Simulation summary

MgZnO2 (Pmc21), Na on Zn's site, an ordered alloy; r2SCAN with HSE06 band edges + a polaron self-interaction correction (remark: this method missed its lab check on levels); zero phonon line (electron capture at charge 0) 2.68 eV; relaxation energy (electron capture at charge 0) 0.80 eV; mean phonon energy (electron capture at charge 0) 57 meV; lower bound on the Huang Rhys factor (electron capture at charge 0) 13.9; classical barrier to nonradiative capture (electron capture at charge 0) 1.11 eV; emission width at 300 K (electron capture at charge 0) 0.56 eV
ordered In0.25Al0.75P (P-43m, #215), Ni at the Al position, atomically ordered alloy; HSE06 (remark: this method missed its lab check on levels); zero phonon line (electron capture at charge 0) 1.81 eV; relaxation energy (electron capture at charge 0) 0.21 eV; mean phonon energy (electron capture at charge 0) 38 meV; lower bound on the Huang Rhys factor (electron capture at charge 0) 5.4; classical barrier to nonradiative capture (electron capture at charge 0) 3.10 eV; emission peak if radiative (electron capture at charge 0) 1.60 eV
ordered AlSb0.5As0.5 (P-4m2, #115), Ca at the Al position, atomically ordered alloy; HSE06 (remark: not converged with the cell's size; a lower state may be missing; not checked against measurements); zero phonon line (electron capture at charge 0) 0.96 eV; relaxation energy (electron capture at charge 0) 0.25 eV; mean phonon energy (electron capture at charge 0) 30 meV; lower bound on the Huang Rhys factor (electron capture at charge 0) 8.4; classical barrier to nonradiative capture (electron capture at charge 0) 0.50 eV; emission peak if radiative (electron capture at charge 0) 0.71 eV
ordered Mg0.5Zn0.5Se (P-4m2, #115), Ir at the Mg position, atomically ordered alloy; DD-RSH-CAM; zero phonon line (electron capture at charge +1) 2.59 eV; relaxation energy (electron capture at charge +1) 0.48 eV; mean phonon energy (electron capture at charge +1) 25 meV; lower bound on the Huang Rhys factor (electron capture at charge +1) 19.4; classical barrier to nonradiative capture (electron capture at charge +1) 2.30 eV; emission peak if radiative (electron capture at charge +1) 2.11 eV